Calculations on tetragonal Sr4CaAg in #123 with r²SCAN yield a single-crystal elastic constant C11 of 33.5 GPa, a single-crystal elastic constant C12 of 2.7 GPa, a single-crystal elastic constant C13 of 13.8 GPa, a single-crystal elastic constant C33 of 19.0 GPa, a single-crystal elastic constant C44 of 9.5 GPa and a single-crystal elastic constant C66 of 1.9 GPa. Calculations on orthorhombic Ca2InAlSe5 in #36 with r2SCAN+rVV10 shifted to the HSE06 gap yield a refractive index extrapolated to infinite wavelength of 2.60, an electronic dielectric constant of 6.76, a n at 589 nm of 2.86, an optical anisotropy Δn in the long-wavelength limit of 0.040, an optical birefringence at 589 nm of 0.082 and a threshold energy for direct absorption of 1 per micrometer of 2.35 eV. With r²SCAN, we obtain for TaNi4Ga3 in R-3m a density of electronic states at ε_F of 0.54 per eV per atom. Calculations on tetragonal SrCuAgSb2 in #119 with r2SCAN+rVV10 yield a Sr 4d partial density of states at the Fermi level per eV per Sr atom of 0.34, a Cu 3d partial density of states at the Fermi level per eV per Cu atom of 0.095, an Ag 4d partial density of states at the Fermi level per eV per Ag atom of 0.064, a Sb 5s partial density of states at the Fermi level per eV per Sb atom of 0.069 and a Sb 5p partial density of states at the Fermi level per eV per Sb atom of 0.52. With r2SCAN+rVV10, we obtain for KLiI2 in Cmcm a zz component of the K electric-field-gradient tensor in its principal axis system of 0.61 ×10²¹ V/m², a potassium electric field gradient (EFG) asymmetry parameter of 0.71, an absolute value of eQV_zz/h at the potassium nucleus of 0.896 MHz, a highest pure quadrupole resonance frequency of potassium of 0.485 MHz, a zz component of the Li electric-field-gradient tensor in its principal axis system of -0.036 ×10²¹ V/m² and a lithium electric field gradient (EFG) asymmetry parameter of 0.96. With r2SCAN+U, we obtain for tetragonal KTl4Np3O12 in #139 an atomic volume of 16.8 Å³ per atom. With r2SCAN+rVV10, we obtain for triclinic C14H12CuN2O8S2 in #2 a C 2p orbital occupancy per atom of 2.8, a centroid of the occupied C 2p PDOS (E_VBM = 0) of -4.59 eV, an O 2p orbital occupancy per atom of 4.8, a centroid of the occupied O 2p PDOS (E_VBM = 0) of -3.68 eV, a S 3p orbital occupancy per atom of 1.7 and a centroid of the occupied S 3p PDOS (E_VBM = 0) of -7.30 eV. With r²SCAN, we obtain for orthorhombic Sc11Ni4Al9 in #65 an atomic volume of 17.9 Å³ per atom.